Calculated properties

HSE06 run on wurtzite AlN, nearest-neighbor Y_Al–Zn_Al pair finished: E_bind for Y_Al× + Zn_Al• -> (Y_Al–Zn_Al)• (isolated defects minus complex) = 0.26 eV, E_bind for Y_Al× + Zn_Al× -> (Y_Al–Zn_Al)× (isolated defects minus complex) = 0.22 eV, E_bind for Y_Al× + Zn_Al′ -> (Y_Al–Zn_Al)′ (isolated defects minus complex) = 0.04 eV
HSE06 run on hafnon (HfSiO₄), nearest-neighbor P_Si–P_Si pair finished: E_bind for p-type limit, EF = Ev (isolated defects minus complex) = -0.26 eV, E_bind for EF = Ev + Eg/2 (isolated defects minus complex) = -0.26 eV, E_bind for neutral defects (isolated defects minus complex) = 2.16 eV
r2SCAN run on alpha-Ge, nearest-neighbor S_Ge–S_Ge pair finished: E_bind for S_Ge• + S_Ge• -> (S_Ge–S_Ge)•• (isolated defects minus complex) = 1.88 eV
HSE06 run on α-Al₂O₃ [R3̄c, #167], nearest-neighbor C_Al–Ga_Al pair (remark: C_Al–Ga_Al(-5) can rearrange into a lower defect; C_Al–Ga_Al(-5) has rearranged away from the named sites; the host may rearrange around C_Al–Ga_Al(-5); some electrons of C_Al–Ga_Al(-5) may be the host's own; C_Al–Ga_Al(-5) may not be converged; the host may rearrange around C_Al(-3); some electrons of Ga_Al(-2) may be the host's own) finished: E_bind for n-type limit, EF = Ec (isolated defects minus complex) = 1.59 eV
r2SCAN run on ordered Hf₀.₅Zr₀.₅O₂ [Pc, #7], nearest-neighbor F_O–W_Hf pair, ordered alloy structure (remark: some electrons of F_O–W_Hf(-2) may be the host's own; some electrons of W_Hf(-3) may be the host's own) finished: E_bind for F_O• + W_Hf′′′ -> (F_O–W_Hf)′′ (isolated defects minus complex) = 0.67 eV
HSE06 run on diamond cubic Si, nearest-neighbor P_Si–Zn_Si pair finished: E_bind for p-type limit, EF = Ev (isolated defects minus complex) = 0.75 eV, E_bind for EF = Ev + Eg/2 (isolated defects minus complex) = 1.31 eV, E_bind for n-type limit, EF = Ec (isolated defects minus complex) = 1.37 eV, E_bind for neutral defects (isolated defects minus complex) = 1.89 eV
PBE0 run on quartz (SiO₂) [P3₂21, #154], nearest-neighbor Al_Si–Naᵢ pair (remark: the host may rearrange around Al_Si–Na_i(-2); some electrons of Al_Si–Na_i(-2) may be the host's own; the host may rearrange around Na_i(-1)) finished: E_bind for Al_Si′ + Naᵢ′ -> (Al_Si–Naᵢ)′′ (isolated defects minus complex) = -0.27 eV
r2SCAN run on baddeleyite (ZrO₂), nearest-neighbor Cl_O–Mg_Zr pair (remark: the host may rearrange around Cl_O(+3)) finished: E_bind for Cl_O••• + Mg_Zr× -> (Cl_O–Mg_Zr)••• (isolated defects minus complex) = 1.53 eV